| compound | system | theory | remark | result |
|---|---|---|---|---|
| single P atom on free-standing monolayer 1H-MoS2 with O substituting one S in the top layer | where it lands from below | HSE06-D3(BJ) on r2SCAN+rVV10 geometries | - | net spin moment 1 μB; computed gap between the filled and empty levels at Γ (in a periodic sheet of 81 atoms) 1.08 eV |
| amorphous In-Ga-Zn oxide (In:Ga:Zn = 5:1:3) | O atom (bonded to 4 In; 3.99 Å from the defect) at interstitial H (charge -1; as a hydroxyl; nearest metals Zn at 2.6 Å, Zn at 2.6 Å, In at 2.6 Å, In at 2.6 Å and Ga at 2.7 Å) | r2SCAN | such values missed their lab check; a learned potential made the glass; metals trap two of the electrons, and in HSE06 such forms are almost never as stable as charge +1; includes a lasting rearrangement of the glass | quadrupole coupling C_Q of ¹⁷O 2.47 MHz; field-gradient asymmetry η 0.67 |
| aqueous reaction step H2O2 + Si(OH)3(Si(GeH3)2(SiH3)) → H2O + Si(OH)3(OSi(GeH3)2(SiH3)) | undissociated molecules at 1 mol/L in pure water, no explicit solvent | ωB97M-V/SMD//B3LYP-D4 | checked against only a few measurements | Gibbs energy of reaction at 25 °C -512.5 kJ/mol; electronic energy of reaction -528.8 kJ/mol |
| unsupported 6-cation-layer (100) slab cleaved from ferroelectric o-ZrO2 (Pca21) | polar axis c, 1×2 cell, bare, doped with 2 Dy for Zr and 1 O vacancy per 51 Å² cell, dopants in the middle layers | LDA on r2SCAN+rVV10 geometries | not checked against measurements; the doped film is only metastable; includes a rearrangement of a face | solution energy (taking up bixbyite Dy2O3 and giving off monoclinic ZrO2) 0.448 eV per Dy; magnitude of the change on doping in the vacuum-level step 0.28 eV |
| otherwise Cl-terminated Si(001)-2×1 | band of the antisymmetric Si-Cl stretch of Cl bonded to Si (one mode per cell) at the reacting site after the step SiHCl3(g) → SiHCl2* + Cl* (at the two atoms of one dimer (bare Si and bare Si)), 2.4 nm² cell | r2SCAN+rVV10 | the product may have lower forms | harmonic wavenumber 586 cm-1; harmonic wavenumber with D in place of H 601 cm-1 |
| initially clean MgO(100) in which O is replaced by 2 F, 8.5 per square nanometre | recoil ejection of MgF from the surface, kick along the outward normal to the group MgF as a whole with ligands that it shared with its neighbours, which has 3 Mg-F, 1 Mg-O and 1 F-Mg bonds to the surface and whose Mg is outermost, 1.41 nm² cell at 0 K, one trajectory after a recoil of 9.7 eV, the departing fragment being the kicked atoms with any ligands that hung on them, less any that have broken away | r2SCAN molecular dynamics | - | force pulling the departing fragment back (at 8.3 fs) 3.36 eV/Å; force pulling the departing fragment back (at 17.18 fs) 3.62 eV/Å; force pulling the departing fragment back (at 26.19 fs) 3.41 eV/Å; force pulling the departing fragment back (at 37.92 fs) 3.10 eV/Å; force pulling the departing fragment back (at 53.57 fs) 2.89 eV/Å; force pulling the departing fragment back (at 74.62 fs) -0.22 eV/Å |
| hydrogen interstitial (H_i) in a-In-Ga-Zn-O with In:Ga:Zn = 10:1:1 | 177-atom sample no. 2 | HISS + transition-state theory with r2SCAN prefactors | a learned potential made the glass; the activation energy is too high, to judge by measurements | log10 of the defect's diffusivity in cm²/s (charge +1, at 100 °C) -22.7; log10 of the defect's diffusivity in cm²/s (charge +1, at 200 °C) -18.1; log10 of the defect's diffusivity in cm²/s (charge +1, at 300 °C) -15.0; log10 of the defect's diffusivity in cm²/s (charge +1, at 400 °C) -12.9 |
| clean TiN(100) | Ti atom (in Cl2Ti; bonded to 2 Cl, and to N of the surface) of the adsorbed product of the step TiCl3* → TiCl2* + Cl* (earlier: TiCl4 dissociates at its bond to Cl), coverage 0.86 per nm² | r2SCAN ΔSCF on r2SCAN+rVV10 geometries | its lab check passed, but had no case like this; the product may have lower forms; less sure for a transition metal in a compound | core-level Ti 2p3/2 binding-energy shift (relative to the substrate's own line) -0.49 eV; initial-state part of the Ti 2p3/2 shift (relative to the substrate's own line) -0.55 eV; final-state (screening) part of the Ti 2p3/2 shift (relative to the substrate's own line) 0.06 eV |